compound & case & method & remark & result \\
\hline
InCl$_3$ adsorbed on the clean Ir(111) surface & molecularly adsorbed at 0.98 per nm² & r2SCAN+rVV10 & at best metastable, as a reacted form is lower in r2SCAN+rVV10 & shortest interfacial In-Ir bond, adsorbate In to substrate Ir 2.57 angstrom; shortest interfacial Cl-Ir bond, adsorbate Cl to substrate Ir 2.41 angstrom; maximum adsorption-induced In–Cl bond length change 0.318 angstrom \\
rock salt-type AlN:Dy (16.7% of cations) & σ = 0, single SQS configuration, Al$_{40}$Dy$_8$N$_{48}$ & HSE06 on r2SCAN+rVV10 geometries & the same calculation in r2SCAN+rVV10 missed its lab check & ΔE vs. wurtzite (B4) 394.0 meV per formula unit \\
Sn at the coincidence interface of Al(111) with Al2-terminated α-Al2O3(0001) & 1 solute per 0.83 nm², 3:1 surface unit cell match, twist angle 30°, Al$_2$O$_3$ strain 2.8% and 2.8% & RPBE & not checked against measurements; an idealized interface, with no sites tried inside the Al2O3; the interface's composition is only metastable & E$_{seg}$ at the most favorable segregation site, relative to a substitutional site in bulk Al (negative if bound) -0.20 eV \\
Ruddlesden-Popper Sr3Ti2O7 with 1 Ba for Sr in 2 formula units & stress-free, space group Cmmm, the ideal Ruddlesden-Popper cell's axes a ≤ b & LDA & the same calculation in r2SCAN+rVV10 missed its lab check & frequency of the a-polarised soft phonon 97 cm⁻¹; soft-mode frequency along the b axis 97 cm⁻¹; c-axis soft-mode frequency 206 cm⁻¹; ratio of the soft-mode dielectric strength to the ionic permittivity along a 0.12; ratio of the soft-mode dielectric strength to the ionic permittivity along b 0.12; fraction of the c-axis ionic permittivity due to the soft mode 0.29 \\